At the DFT (PBE) level, a two-dimensional crystal of SnZrS$_2$Te$_2$ (both in-plane lattice constants changed by -0.75%) shows a mean distance to the nearest neighbour of 2.677 Å, a height between the outermost atoms of 3.351 Å, a shortest distance from S to its first shell of neighbours of 2.493 Å and a longest distance from S to its first shell of neighbours of 2.774 Å.
According to DFT (PBEsol), Ruddlesden-Popper Sr2SnO4 [I4/mmm] (-2% biaxial strain in the (001) plane) has a volume of 14.4 Å³ per atom.
At the optB88-vdW level, NbSTe [P$\bar{3}$m1] shows a volume of 23.9 Å³ per atom.
At the DFT (PBE) level, GdErV$_2$O$_8$ [I$\bar{4}$m2] shows a volume of 13.8 Å³ per atom.